{"compound": "rhombohedral Zn3BeS4", "space_group": "R3m, #160", "method": "r2SCAN+rVV10, Reuss's bound at 300 K", "Reuss-averaged bulk modulus BR at 300 K (r2SCAN+vdW) [GPa]": 81.8}
{"compound": "orthorhombic ScHfSi2", "space_group": "Amm2, #38", "method": "r2SCAN meta-GGA", "a* − b*": 5.0}